Calculations on an interstitial Cu atom (Cuᵢ) in boron nitride (space group F4̄3m, no. 216) (in the q = -1 charge state) with DFT (r2SCAN) yield a distance from Cu to B (the nearest B) of 1.73 Å, a stretching force constant between Cu and B (the nearest B) of 22.6 eV/Å², a distance from Cu to N (the nearest N) of 1.78 Å, a stretching force constant between Cu and N (the nearest N) of 22.7 eV/Å², a distance from Cu to N (the 2nd to 3rd nearest N) of 1.82 Å and a stretching force constant between Cu and N (the 2nd to 3rd nearest N) of 16.6 eV/Å².